DFT results

Compound	Space group	System	measured	Method	Calculated energy band gap [eV]
Pt$_{5}$Au	P4/mmm	-	-	LDA	0.00
Ag$_{2}$ZnSiTe$_{4}$	I$\bar{4}$	-	-	HSE	1.56
BaNiF$_{6}$ (barium hexafluoronickelate(IV))	R$\bar{3}$m	-	-	SCAN0	4.95
R-Nb2O5	C2/m	-1% biaxial strain in the (010) plane	unstrained Nb2O5 (amorphous): band gap = 3.4 eV	HSE	3.70
Mg$_{2}$Pb$_{5}$S$_{5}$Se$_{2}$	Cm	uniaxial strain ∥ [010]: -3%	-	LDA	0.24
MgCd2Hg2S5	R3m	at 2 GPa	-	HSE	1.49
MgSc$_{2}$SiN$_{4}$	I$\bar{4}$2m	in the unit cell of MgGa$_{2}$SiN$_{4}$	-	DSH	4.02
SnTi2S2Se4	P3m1	-	-	OFR2	0.00